With AM05, we obtain for cubic GdRh [Pm-3m] a magnetic moment of 3.51 μ_B/atom. Experimentally, GdRh (phase not stated) has a saturation moment per atom of 3.3 μB (4.2 K).